Simulation summary

α-Nb2C (Pnma, orthorhombic), Pb at the Nb position (PbNb) (site 2 of 2), 1/16 substitution by PBEsol -> DOS near E_F (about ±0.4 eV) 0.471 states/eV per atom